Computed values

alpha-Al₂O₃, Hf–vacancy defect pair (HfAl–VO), lowest-energy configuration for each charge state by DD-r2SCAN (remark: the spin is unsure; not checked against measurements) -> acceptor ionization energy (0/-) 7.74 eV, pressure derivative of the (0/-1) level position above the valence-band maximum 14 meV/GPa, pressure coefficient of the (0/-1) transition level relative to the conduction band, as depth below the CBM 37 meV/GPa
monoclinic HfO2 (P21/c), Si on Hf's site next to a vacancy of O, on the O site with 3 Hf neighbours at a mean 2.08 Å, net spin 1 μB at charge -1 and 0 μB at charge -2 by DD-r2SCAN -> (-/2-) defect level above the top of the valence band 5.82 eV, (-/2-) defect level below the bottom of the conduction band 0.76 eV